Relaxed structures from a DFT study of the reaction Si-O + HBr → Si-Br + H-O of one molecule with one Si-O bond in amorphous SiOCN with 11% H (modelled as Si40O40N18C10H14)

They can include metastable forms, forms that only their symmetry keeps from distorting, and reference structures, such as a clean host or a free molecule. Many lattices were held, and may come from another functional. Learned potentials proposed many of the starting structures, and made any amorphous part.

A cell of the film with the gas or its products, at a minimum along the reaction's path (1 Br, 10 C, 15 H, 18 N, 40 O and 40 Si atoms), relaxed in r2SCAN+rVV10:
124
Lattice="11.8071 -0.0246 -0.1788 -0.0242 11.4162 0.0065 -0.1796 0.0069 11.4107" pbc="T T T"
O 10.552 7.301 -0.12
Si 10.021 10.053 -0.067
Si 5.19 6.133 -0.005
O 5.87 7.648 -0.022
C 0.715 0.719 0.077
C 2.23 3.405 0.076
Si 8.994 7.478 0.324
Si 7.683 4.685 0.369
C 3.302 6.505 0.382
Si 10.758 3.853 0.49
H 3.785 10.521 0.546
N 1.51 9.271 0.665
C 4.241 9.54 0.659
O 4.008 1.216 0.792
Si 1.259 2.256 1.129
N 6.084 5.012 1.075
Si 2.927 8.342 1.156
H 5.093 9.62 1.345
C 9.166 4.242 1.402
Si 2.622 5.035 1.355
Si 0.665 10.59 1.402
O 11.733 3.002 1.528
N 10.821 9.939 1.451
H 9.026 3.295 1.941
N 9.157 7.613 2.016
H 9.277 5.033 2.156
Si 3.847 1.581 2.359
O 2.289 2.135 2.423
Si 5.38 4.176 2.445
O 3.842 4.691 2.409
H 0.301 5.317 2.406
Si 10.43 8.657 2.542
O 5.121 2.549 2.595
H 8.313 7.718 2.577
C 1.343 5.452 2.693
O 2.654 8.023 2.722
O 1.253 11.014 2.868
O -0.018 7.856 2.956
Si 1.401 7.187 3.334
O 3.782 0.359 3.417
H 1.55 4.721 3.484
H 8.378 1.689 3.648
Br 5.803 7.937 3.68
N 6.374 4.356 3.802
H 6.711 5.304 3.974
O 9.859 9.176 3.977
H 9.278 3.149 4.058
Si 2.302 11.386 4.108
C 8.597 2.39 4.468
H 1.647 2.227 4.604
O 10.34 0.185 4.92
O 1.554 7.472 4.939
O 2.537 9.997 4.928
Si 7.047 3.291 4.994
H 5.36 7.472 4.966
C 1.671 1.32 5.223
Si 10.408 10.014 5.237
H 0.614 1.064 5.365
H 8.701 7.465 5.58
Si 9.534 1.385 5.702
O 6.01 2.247 5.711
Si 1.572 8.933 5.663
O 0.102 9.588 5.724
O 7.511 4.357 6.098
H 0.716 6.256 6.189
N 8.09 7.035 6.265
O 9.473 9.688 6.519
O 10.668 2.17 6.581
O 8.476 0.652 6.708
O 9.95 4.968 6.652
Si 8.409 5.441 6.833
Si 2.316 1.865 6.904
O 3.878 1.493 7.041
N 0.742 5.607 6.967
N 6.798 9.704 6.981
O 2.366 3.49 7.082
O 5.563 7.296 7.145
Si 5.429 1.895 7.188
Si 7.038 8.002 7.208
O 2.048 8.634 7.155
Si 8.3 10.553 7.249
O 3.56 5.83 7.273
Si 2.198 5.012 7.604
Si 11.197 5.089 7.681
O 4.036 10.222 7.789
O 6.044 0.582 7.917
Si 11.492 2.059 7.984
N 1.198 1.253 8.132
Si 5.614 10.444 8.084
O 5.791 3.142 8.155
Si 4.577 6.632 8.277
O 7.968 5.31 8.382
Si 2.847 9.277 8.394
N -0.048 3.683 8.751
O 10.657 6.165 8.801
N 7.542 7.843 8.858
O 8.452 10.439 8.863
O 10.645 1.094 8.982
N 2.083 5.232 9.329
C 3.669 7.919 9.313
N 1.738 10.142 9.422
Si 7.287 6.292 9.481
Si 5.815 3.832 9.612
C 5.498 5.651 9.596
Si 1.61 0.434 9.656
Si 7.592 9.325 9.711
N 5.93 9.848 9.691
O 3.063 1.148 9.86
Si 0.978 4.184 10.146
Si 2.412 6.755 10.1
N 0.856 7.504 10.121
O 11.018 9.722 10.218
Si 11.285 6.492 10.261
O 4.701 3.085 10.508
O 7.192 3.669 10.52
Si 0.739 9.167 10.467
Si 10.614 1.178 10.604
Si 4.837 8.824 10.567
O 10.142 2.701 10.858
Si 3.444 2.249 10.983
N 11.612 4.98 11.013
N 7.972 6.185 11.045
O 9.454 0.201 11.154
N 8.446 9.078 11.158

A cell of the film after the reaction (1 Br, 10 C, 15 H, 18 N, 40 O and 40 Si atoms), relaxed in r2SCAN+rVV10:
124
Lattice="11.8071 -0.0246 -0.1788 -0.0242 11.4162 0.0065 -0.1796 0.0069 11.4107" pbc="T T T"
O 5.928 7.759 -0.062
Si 10.048 10.169 -0.092
C 0.725 0.845 0.045
C 2.237 3.53 0.03
Si 5.232 6.252 -0.037
Si 7.718 4.791 0.315
C 3.348 6.648 0.347
Si 9.046 7.574 0.263
Si 10.765 3.973 0.44
N 1.565 9.413 0.646
H 3.881 10.652 0.574
C 4.314 9.657 0.663
O 3.95 1.336 0.783
N 6.141 5.139 1.031
Si 1.266 2.385 1.094
Si 2.978 8.474 1.139
Si 2.656 5.155 1.286
C 9.18 4.342 1.358
H 5.165 9.691 1.355
N 10.856 10.045 1.418
Si 0.693 10.721 1.37
O 11.738 3.132 1.482
H 9.039 3.388 1.884
N 9.232 7.689 1.955
H 9.282 5.126 2.12
O 3.909 4.784 2.269
H 0.353 5.454 2.337
Si 3.835 1.742 2.36
O 2.262 2.257 2.403
Si 5.433 4.26 2.376
O 5.191 2.634 2.485
H 8.39 7.792 2.518
Si 10.494 8.745 2.494
C 1.395 5.572 2.629
O 2.738 8.138 2.708
O 1.259 11.128 2.844
O 0.066 7.982 2.913
Si 1.476 7.287 3.301
O 3.773 0.516 3.422
H 1.608 4.827 3.411
H 8.427 1.765 3.587
N 6.449 4.435 3.725
O 9.901 9.237 3.932
H 9.336 3.216 3.999
H 6.734 5.386 3.957
Si 2.317 0.093 4.077
C 8.648 2.464 4.408
H 1.093 2.092 4.654
O 10.358 0.244 4.881
Si 7.104 3.372 4.927
O 1.608 7.561 4.912
O 2.563 10.113 4.897
Br 3.374 3.701 5.027
Si 10.443 10.076 5.192
C 1.518 1.292 5.271
H 0.674 0.709 5.646
Si 1.617 9.023 5.625
Si 9.571 1.461 5.653
O 6.118 2.278 5.679
H 8.836 7.588 5.671
O 0.131 9.647 5.703
O 7.549 4.421 6.057
H 0.88 6.128 6.077
N 8.091 7.113 6.171
O 10.678 2.256 6.548
O 9.499 9.741 6.47
O 9.994 5.085 6.583
O 8.505 0.725 6.657
Si 2.315 2.106 6.794
Si 8.445 5.526 6.772
N 0.846 5.477 6.856
N 6.832 9.795 6.936
O 3.899 1.408 7
Si 5.52 2.002 7.14
O 5.591 7.405 7.133
O 2.118 8.763 7.119
Si 7.063 8.081 7.151
Si 8.348 10.629 7.2
H 3.862 0.428 7.298
O 3.583 5.953 7.306
Si 11.262 5.136 7.603
O 2.547 3.461 7.704
Si 2.287 5.063 7.668
O 4.065 10.421 7.782
O 6.062 0.678 7.891
Si 11.509 2.128 7.952
N 1.2 1.311 8.05
O 5.746 3.241 8.123
Si 5.696 10.52 8.07
O 8.009 5.398 8.325
Si 4.614 6.757 8.267
Si 2.867 9.402 8.385
N -0.054 3.754 8.733
O 10.78 6.284 8.683
N 7.603 7.936 8.8
O 8.49 10.53 8.815
O 10.646 1.18 8.953
N 2.044 5.419 9.342
C 3.717 8.068 9.294
Si 7.334 6.383 9.426
N 1.771 10.273 9.397
Si 1.619 0.572 9.599
Si 5.813 3.942 9.591
C 5.533 5.764 9.566
Si 7.65 9.406 9.669
N 5.985 9.939 9.66
O 3.085 1.265 9.812
Si 0.98 4.299 10.109
Si 2.435 6.914 10.086
N 0.888 7.662 10.098
Si 11.334 6.61 10.177
O 11.052 9.864 10.194
O 4.724 3.185 10.505
O 7.21 3.773 10.464
Si 0.772 9.311 10.454
Si 10.622 1.29 10.574
Si 4.883 8.942 10.56
O 10.142 2.811 10.818
Si 3.44 2.362 10.954
N 11.604 5.1 10.957
N 8.026 6.281 10.984
O 9.463 0.311 11.134
N 8.48 9.181 11.125
O 10.406 7.436 11.185

A cell of the film with the gas or its products, at a minimum along the reaction's path (1 Br, 10 C, 15 H, 18 N, 40 O and 40 Si atoms), relaxed in r2SCAN+rVV10:
124
Lattice="11.8071 -0.0246 -0.1788 -0.0242 11.4162 0.0065 -0.1796 0.0069 11.4107" pbc="T T T"
O 5.926 7.717 -0.065
C 0.772 0.802 0.029
C 2.294 3.493 0.029
Si 5.245 6.205 -0.034
C 3.361 6.581 0.343
Si 9.052 7.553 0.293
Si 10.821 3.969 0.442
Si 7.744 4.778 0.363
N 1.597 9.35 0.603
C 4.325 9.602 0.644
H 3.887 10.593 0.557
O 4.033 1.278 0.767
Si 1.321 2.354 1.081
N 6.141 5.103 1.073
Si 2.999 8.416 1.118
Si 2.67 5.119 1.313
H 5.189 9.64 1.319
N 10.916 9.939 1.305
Si 0.734 10.663 1.331
C 9.252 4.397 1.38
O 0.046 3.214 1.651
H 9.12 3.489 1.978
N 9.226 7.707 1.985
H 9.379 5.239 2.074
Br 9.998 1.075 2.247
Si 3.888 1.659 2.331
H 0.351 5.463 2.333
O 2.331 2.218 2.39
Si 5.416 4.254 2.427
O 3.879 4.764 2.373
H 8.385 7.83 2.545
Si 10.507 8.757 2.477
O 5.168 2.625 2.56
C 1.39 5.559 2.64
O 2.741 8.107 2.692
O 1.295 11.077 2.814
O 0.055 7.965 2.94
H 10.556 2.027 3.142
Si 1.474 7.282 3.302
O 3.816 0.441 3.393
H 1.559 4.812 3.426
H 8.254 1.865 3.815
N 6.361 4.465 3.817
O 9.948 9.395 3.868
H 6.657 5.421 4.015
Si 2.353 0.047 4.059
H 9.202 3.305 4.161
H 1.673 2.311 4.567
C 8.547 2.551 4.62
O 1.609 7.552 4.909
O 2.557 10.084 4.898
O 10.395 0.318 5.055
Si 6.992 3.445 5.071
C 1.693 1.4 5.18
Si 10.454 10.129 5.207
H 0.636 1.145 5.331
Si 1.607 9.01 5.637
O 5.958 2.366 5.723
O 0.13 9.655 5.712
Si 9.527 1.507 5.786
H 8.988 7.639 5.958
O 7.385 4.545 6.165
H 0.76 6.34 6.151
N 8.147 7.129 6.218
O 9.474 9.73 6.438
O 10.676 2.321 6.603
O 9.955 5.038 6.618
O 8.484 0.719 6.749
Si 8.425 5.539 6.839
Si 2.336 1.937 6.867
N 0.772 5.664 6.907
N 6.822 9.764 6.942
O 2.401 3.562 7.03
O 3.883 1.538 7.051
O 5.62 7.31 7.103
O 2.082 8.702 7.126
Si 5.426 1.96 7.203
O 3.599 5.894 7.232
Si 7.053 8.06 7.164
Si 8.326 10.595 7.212
Si 2.235 5.083 7.556
Si 11.226 5.165 7.63
O 4.087 10.278 7.728
O 6.07 0.646 7.893
Si 11.537 2.161 7.973
Si 5.653 10.507 8.048
N 1.229 1.336 8.1
O 5.814 3.187 8.181
Si 4.628 6.68 8.236
Si 2.906 9.342 8.349
O 8.067 5.376 8.409
N 0.004 3.78 8.722
O 10.711 6.27 8.733
N 7.563 7.907 8.819
O 8.507 10.467 8.816
O 10.685 1.195 8.954
N 2.143 5.309 9.282
C 3.731 7.987 9.271
N 1.82 10.229 9.377
Si 7.331 6.363 9.464
Si 1.67 0.519 9.615
Si 5.875 3.895 9.624
C 5.546 5.708 9.574
Si 7.628 9.38 9.672
N 5.974 9.924 9.658
O 3.118 1.246 9.816
Si 1.039 4.274 10.105
Si 2.476 6.827 10.056
N 0.924 7.579 10.066
O 11.099 9.769 10.096
Si 11.342 6.585 10.196
Si 0.824 9.239 10.403
O 4.785 3.148 10.549
O 7.257 3.746 10.527
Si 4.89 8.894 10.531
Si 10.662 1.256 10.574
O 10.195 2.777 10.854
O 9.509 0.217 11.022
Si 3.499 2.325 10.958
N 8.01 6.274 11.029
N -0.139 5.103 11.127
N 8.503 9.135 11.101
O 10.425 7.379 11.24
Si 9.922 10.084 11.215

A cell of the film with the gas or its products, at a minimum along the reaction's path (1 Br, 10 C, 15 H, 18 N, 40 O and 40 Si atoms), relaxed in r2SCAN+rVV10:
124
Lattice="11.8071 -0.0246 -0.1788 -0.0242 11.4162 0.0065 -0.1796 0.0069 11.4107" pbc="T T T"
Si 10.066 10.126 -0.079
Si 5.174 6.182 -0.048
O 5.869 7.688 -0.045
C 0.831 0.661 0.058
C 2.016 3.448 0.15
Si 7.624 4.749 0.243
Si 8.991 7.557 0.238
C 3.286 6.52 0.379
Si 10.71 4.272 0.518
N 1.544 9.241 0.603
C 4.263 9.569 0.646
H 3.794 10.547 0.552
O 4.101 1.332 0.708
N 6.109 5.094 1.023
Si 2.952 8.357 1.138
Si 1.315 2.095 1.225
C 8.995 4.206 1.264
H 5.116 9.637 1.333
Si 2.634 5.008 1.359
N 10.897 9.921 1.425
Si 0.748 10.551 1.381
H 8.928 3.162 1.594
O 11.553 4.658 1.859
N 9.194 7.636 1.933
O 3.936 4.277 2.013
H 9.002 4.859 2.145
Si 4.047 1.577 2.311
Si 5.498 4.084 2.313
O 2.47 2.086 2.417
Br 11.375 1.827 2.542
O 5.423 2.429 2.547
H 8.358 7.75 2.502
Si 10.527 8.597 2.471
H 11.214 4.304 2.69
O 0.03 7.681 2.748
O 2.696 8.121 2.725
O 1.452 10.907 2.814
C 1.967 5.519 3.078
O 3.942 0.352 3.375
Si 1.462 7.244 3.35
H 1.358 4.751 3.55
H 8.314 1.79 3.611
H 2.923 5.508 3.63
N 6.288 4.413 3.772
H 6.536 5.377 3.987
O 10.08 9.103 3.959
Si 2.465 -0.003 4.056
H 9.183 3.252 4.051
C 8.525 2.469 4.451
H 1.75 2.272 4.584
O 10.218 0.221 4.824
O 1.407 7.68 4.921
Si 6.964 3.348 4.975
O 2.645 10.074 4.97
H 0.674 1.087 5.239
C 1.738 1.345 5.169
Si 10.441 10.079 5.19
Si 9.475 1.429 5.654
O 5.932 2.302 5.696
H 8.839 7.579 5.747
Si 1.578 9.098 5.68
O 0.166 9.879 5.78
O 7.415 4.429 6.072
H 0.803 6.393 6.213
N 8.048 7.091 6.161
O 9.463 9.721 6.439
O 9.911 5.018 6.535
O 10.621 2.156 6.567
O 8.429 0.689 6.659
Si 8.371 5.498 6.757
Si 2.281 1.874 6.891
N 0.76 5.615 6.867
N 6.789 9.755 6.929
O 3.832 1.467 7.048
O 2.36 3.498 7.086
O 5.554 7.337 7.117
Si 7.012 8.052 7.145
Si 5.366 1.921 7.172
O 2.032 8.688 7.153
Si 8.294 10.587 7.189
O 3.534 5.864 7.27
Si 2.183 5.023 7.596
Si 11.175 5.164 7.553
O 4.051 10.244 7.753
O 6.033 0.632 7.895
Si 11.443 2.128 7.978
Si 5.619 10.488 8.048
N 1.133 1.289 8.118
O 5.661 3.181 8.139
Si 4.561 6.693 8.241
O 7.978 5.368 8.322
Si 2.862 9.319 8.377
O 10.649 6.333 8.588
N -0.11 3.775 8.666
N 7.569 7.917 8.793
O 8.469 10.505 8.805
O 10.608 1.313 9.109
N 2.054 5.242 9.328
C 3.668 7.96 9.301
Si 7.29 6.365 9.403
N 1.792 10.219 9.4
C 5.498 5.74 9.543
Si 1.625 0.495 9.638
Si 5.712 3.925 9.558
Si 7.612 9.396 9.663
N 5.941 9.892 9.654
O 3.025 1.316 9.818
N 0.868 7.597 9.982
Si 0.859 4.251 10.114
Si 11.253 6.657 10.061
Si 2.395 6.785 10.076
O 11.054 9.826 10.177
O 7.1 3.703 10.427
Si 0.771 9.238 10.408
O 4.511 3.357 10.49
Si 4.85 8.871 10.54
Si 10.747 1.268 10.726
N 11.513 5.17 10.818
Si 3.359 2.383 10.986
N 7.98 6.248 10.96
O 10.34 7.449 11.111
N 8.452 9.186 11.126
O 9.549 0.304 11.228
O 10.617 2.805 11.214

A cell of the film after the reaction (1 Br, 10 C, 15 H, 18 N, 40 O and 40 Si atoms), relaxed in r2SCAN+rVV10:
124
Lattice="11.8071 -0.0246 -0.1788 -0.0242 11.4162 0.0065 -0.1796 0.0069 11.4107" pbc="T T T"
Si 5.187 6.183 -0.05
Si 10.079 10.145 -0.055
O 5.896 7.687 -0.042
C 0.875 0.669 0.098
C 2.121 3.45 0.152
Si 7.602 4.665 0.225
Si 8.998 7.551 0.287
C 3.305 6.525 0.381
Si 10.581 4.241 0.537
N 1.567 9.25 0.639
H 3.824 10.539 0.598
O 4.168 1.317 0.712
C 4.288 9.558 0.681
H 8.663 2.651 0.874
N 6.087 5.059 0.997
C 8.853 3.709 1.078
Si 1.379 2.138 1.221
Si 2.975 8.341 1.152
Si 2.654 5.027 1.372
H 5.145 9.614 1.365
Si 0.773 10.576 1.395
N 10.915 9.971 1.453
O 10.664 5.234 1.846
H 11.23 6.019 1.807
N 9.169 7.735 1.972
H 8.87 3.9 2.15
Si 4.078 1.576 2.312
O 3.932 4.564 2.287
O 2.535 2.129 2.413
Si 5.488 4.172 2.374
O 5.373 2.523 2.549
Si 10.513 8.664 2.502
Br 11.488 2.275 2.551
H 8.345 7.801 2.561
O 0.017 7.72 2.75
O 2.712 8.044 2.733
O 1.433 10.985 2.835
C 1.602 5.428 2.918
H 0.63 4.944 2.998
Si 1.447 7.211 3.338
O 3.965 0.351 3.375
H 8.453 1.874 3.591
H 2.235 4.965 3.685
N 6.386 4.443 3.78
H 6.651 5.4 4.007
O 10.093 9.143 3.998
Si 2.487 0.007 4.068
H 9.29 3.321 4.145
C 8.62 2.512 4.472
H 1.799 2.278 4.586
O 10.298 0.248 4.853
O 1.431 7.64 4.912
O 2.661 10.052 4.935
Si 7.04 3.365 4.978
H 0.695 1.111 5.223
C 1.764 1.354 5.176
Si 10.486 10.103 5.228
Si 9.532 1.45 5.675
O 6.003 2.293 5.661
H 8.844 7.587 5.74
Si 1.615 9.067 5.668
O 0.208 9.85 5.795
O 7.461 4.428 6.104
H 0.793 6.356 6.211
N 8.074 7.105 6.197
O 9.51 9.751 6.479
O 10.67 2.176 6.597
O 9.944 5.036 6.586
O 8.474 0.708 6.672
Si 8.403 5.511 6.788
Si 2.313 1.887 6.891
N 0.773 5.631 6.92
O 3.868 1.476 6.994
N 6.824 9.773 6.963
Si 5.4 1.935 7.13
O 2.389 3.51 7.101
O 5.569 7.374 7.135
O 2.093 8.68 7.14
Si 7.038 8.066 7.18
Si 8.329 10.61 7.218
O 3.551 5.879 7.293
Si 2.203 5.033 7.624
Si 11.199 5.163 7.613
O 4.072 10.268 7.78
O 6.053 0.661 7.9
Si 11.489 2.13 8.003
N 1.183 1.297 8.132
O 5.643 3.232 8.058
Si 5.644 10.514 8.071
O 8 5.386 8.348
Si 4.578 6.72 8.252
Si 2.884 9.326 8.384
N -0.077 3.769 8.713
O 10.665 6.292 8.686
N 7.586 7.92 8.834
O 8.491 10.524 8.835
O 10.664 1.277 9.115
C 3.681 7.976 9.319
N 2.069 5.248 9.352
Si 7.317 6.362 9.446
N 1.793 10.207 9.406
Si 5.704 3.948 9.49
C 5.509 5.761 9.544
Si 1.661 0.485 9.644
Si 7.633 9.408 9.687
N 5.96 9.911 9.678
O 3.079 1.264 9.83
N 0.878 7.59 10.031
Si 2.411 6.79 10.087
Si 0.889 4.241 10.162
Si 11.281 6.629 10.15
O 11.076 9.833 10.215
O 7.091 3.717 10.325
O 4.54 3.331 10.431
Si 0.787 9.234 10.44
Si 4.87 8.879 10.558
Si 10.81 1.264 10.732
N 11.564 5.141 10.925
Si 3.42 2.354 10.975
N 8.017 6.201 11.016
N 8.479 9.188 11.141
O 9.586 0.334 11.247
O 10.797 2.825 11.158
O 10.362 7.443 11.183

A cell of the film with the gas or its products, at a minimum along the reaction's path (1 Br, 10 C, 15 H, 18 N, 40 O and 40 Si atoms), relaxed in r2SCAN+rVV10:
124
Lattice="11.6475 0.0188 0.1176 0.0186 11.5256 -0.0268 0.1177 -0.0266 11.4698" pbc="T T T"
O 2.381 11.414 0.02
H 6.259 3.155 0.388
O 0.157 4.171 0.356
Si 7.455 5.108 0.429
N 4.107 5.84 0.401
Si 5.255 7.144 0.625
O 7.456 9.358 0.74
C 9.323 5.166 0.758
O 11.614 6.971 0.762
Si 8.066 7.866 0.779
O 0.079 0.821 0.89
Si 10.348 3.617 0.963
N 6.864 6.63 1.029
H 3.696 8.93 1.018
Si 8.119 10.845 0.959
N 6.618 3.741 1.151
Si 11.238 10.835 1.279
C 4.424 8.431 1.665
O 1.814 5.313 1.827
N 9.642 10.535 1.842
Si 3.425 5.195 1.853
H 5.131 9.21 1.963
O 7.205 0.12 2.073
O 4.038 3.7 2.148
Si 0.727 6.534 2.064
N 9.067 7.716 2.146
O 0.692 10.275 2.186
Si 9.398 6.048 2.413
Si 5.637 3.41 2.543
H 11.299 2.251 2.78
H 3.036 2.421 2.837
C 10.572 3.072 2.786
N 1.701 7.808 2.833
Si 9.524 9.172 2.922
O 5.686 1.881 3.088
O 3.879 6.142 3.082
Si 3.46 7.729 3.069
H 9.626 2.644 3.156
O 8.294 5.232 3.294
C 10.978 6.042 3.296
Si 0.845 9.211 3.377
Si 6.411 0.447 3.455
Br 2.313 1.386 3.552
O 5.376 10.723 3.677
O 5.939 4.423 3.778
N 10.883 8.833 3.915
O 8.272 9.382 3.945
Si 11.083 4.384 4.08
Si 7.048 5.46 4.301
O 6.699 7.061 4.3
H 1.714 3.765 4.611
N 3.906 8.394 4.577
O 1.58 9.993 4.582
H 8.497 0.404 4.736
Si 10.677 7.293 4.661
N 0.923 4.357 4.843
Si 7.723 8.202 4.939
Si 4.955 9.748 4.927
C 7.455 0.619 5.014
H 7.432 1.668 5.347
O 10.03 4.518 5.355
N 9.119 7.182 5.45
O 0.187 6.955 5.621
O 7.508 5.072 5.829
Si 1.123 5.655 5.947
O 2.651 6.179 5.861
C 6.581 9.296 5.946
Si 2.249 10.225 6.02
N 3.933 10.631 6.009
Si 3.37 7.608 6.062
Si 9.049 5.525 6.174
Si 7.081 11.097 6.503
O 4.755 7.272 6.804
O 1.394 11.422 6.771
N 2.353 8.72 6.935
O 5.784 0.273 7.345
Si 5.962 8.233 7.308
H 3.629 2.076 7.418
O 0.697 5.292 7.466
Si 4.557 10.782 7.618
O 8.199 11.127 7.674
N 9.556 5.318 7.803
H 2.26 3.096 7.906
O 6.881 7.12 8.122
Si 1.814 0.623 8.234
C 2.836 2.2 8.17
N 5.32 9.39 8.365
H 8.954 5.812 8.467
Si 11.089 5.048 8.574
Si 2.324 9.172 8.594
C 3.104 10.905 8.758
O 9.532 1.494 8.895
O 0.769 9.292 8.993
O 4.695 5.812 9.1
Si 8.881 11.516 9.087
O 10.003 10.348 9.189
N 11.576 3.548 9.345
Si 6.208 6.391 9.435
C 0.448 0.642 9.569
H 7.339 4.364 9.608
O 3.205 8.282 9.653
Si 10.777 2.072 9.768
O 11.074 6.092 9.835
Si 11.484 10.432 9.801
Si 3.516 2.385 9.909
Si 4.764 8.836 9.865
O 2.23 5.013 10.107
N 7.191 5.194 10.183
O 4.443 3.636 10.276
Si 3.855 5.152 10.325
O 4.468 1.149 10.389
Si 3.729 11.245 10.445
Si 1.135 3.857 10.495
N 5.772 7.667 10.505
H 6.935 11.301 10.607
C 7.956 0.124 10.77
N 2.086 2.476 10.916
O 4.762 10.104 10.898
H 7.872 1.202 10.959
O 9.255 7.58 11.015
Si 1.318 0.966 11.183
O 10.123 2.421 11.283
Si 10.449 6.454 11.283
O 11.454 10.003 11.357

A cell of the film with the gas or its products, at a minimum along the reaction's path (1 Br, 10 C, 15 H, 18 N, 40 O and 40 Si atoms), relaxed in r2SCAN+rVV10:
124
Lattice="11.6475 0.0188 0.1176 0.0186 11.5256 -0.0268 0.1177 -0.0266 11.4698" pbc="T T T"
O 2.384 11.417 0.021
H 6.258 3.156 0.387
O 0.156 4.174 0.354
Si 7.454 5.108 0.429
N 4.107 5.841 0.4
Si 5.255 7.145 0.625
O 7.458 9.358 0.739
C 9.323 5.166 0.757
O 11.613 6.971 0.761
Si 8.067 7.866 0.778
O 0.083 0.82 0.893
Si 10.348 3.618 0.962
N 6.864 6.631 1.029
H 3.695 8.931 1.018
Si 8.121 10.845 0.959
N 6.617 3.741 1.15
Si 11.239 10.835 1.28
C 4.424 8.432 1.666
O 1.814 5.314 1.823
N 9.644 10.536 1.843
Si 3.425 5.195 1.852
H 5.13 9.211 1.963
O 7.205 0.12 2.073
O 4.037 3.7 2.146
Si 0.727 6.533 2.064
N 9.067 7.716 2.146
O 0.693 10.272 2.186
Si 9.397 6.048 2.412
Si 5.635 3.41 2.542
H 11.3 2.25 2.777
H 3.029 2.423 2.844
C 10.573 3.071 2.784
N 1.701 7.807 2.834
Si 9.524 9.171 2.922
O 5.684 1.88 3.085
O 3.881 6.141 3.081
Si 3.46 7.729 3.069
H 9.628 2.642 3.153
O 8.291 5.233 3.292
C 10.977 6.041 3.295
Si 0.845 9.21 3.378
Si 6.41 0.447 3.454
Br 2.312 1.389 3.563
O 5.375 10.723 3.678
O 5.937 4.422 3.777
N 10.883 8.832 3.916
O 8.273 9.382 3.945
Si 11.081 4.383 4.078
Si 7.045 5.46 4.3
O 6.698 7.061 4.299
N 3.906 8.394 4.577
O 1.578 9.992 4.584
H 8.497 0.407 4.734
H 1.689 3.719 4.653
Si 10.677 7.291 4.66
N 0.924 4.362 4.835
Si 7.723 8.201 4.938
Si 4.955 9.748 4.927
C 7.455 0.62 5.013
H 7.43 1.669 5.346
O 10.023 4.512 5.35
N 9.118 7.18 5.448
O 0.187 6.951 5.619
O 7.504 5.073 5.828
Si 1.125 5.653 5.944
O 2.652 6.18 5.864
C 6.582 9.297 5.945
Si 2.249 10.225 6.022
N 3.933 10.63 6.009
Si 3.371 7.609 6.064
Si 9.047 5.523 6.171
Si 7.082 11.099 6.502
O 4.756 7.274 6.805
O 1.395 11.422 6.772
N 2.354 8.72 6.937
O 5.784 0.274 7.342
Si 5.964 8.235 7.309
H 3.63 2.077 7.419
O 0.699 5.287 7.464
Si 4.558 10.783 7.618
O 8.199 11.13 7.673
N 9.557 5.317 7.8
H 2.26 3.098 7.906
O 6.882 7.122 8.123
Si 1.815 0.624 8.235
C 2.836 2.202 8.17
N 5.323 9.392 8.366
H 8.956 5.813 8.463
Si 11.09 5.047 8.572
Si 2.326 9.174 8.596
C 3.105 10.907 8.759
O 9.534 1.494 8.894
O 0.771 9.293 8.995
O 4.696 5.815 9.1
Si 8.882 11.517 9.086
O 10.005 10.349 9.187
N 11.577 3.548 9.344
Si 6.208 6.393 9.436
C 0.45 0.643 9.57
H 7.338 4.365 9.607
O 3.207 8.285 9.656
Si 10.778 2.072 9.768
O 11.074 6.092 9.833
Si 11.484 10.433 9.801
Si 3.517 2.387 9.909
Si 4.767 8.839 9.867
O 2.23 5.014 10.105
N 7.19 5.195 10.183
O 4.443 3.639 10.275
Si 3.855 5.155 10.324
O 4.469 1.152 10.389
Si 3.732 11.247 10.446
Si 1.136 3.859 10.494
N 5.774 7.669 10.506
H 6.937 11.301 10.607
C 7.957 0.124 10.77
N 2.086 2.478 10.916
O 4.766 10.108 10.899
H 7.873 1.202 10.959
O 9.255 7.579 11.014
Si 1.32 0.967 11.184
O 10.125 2.419 11.284
Si 10.449 6.453 11.282
O 11.453 10.005 11.357
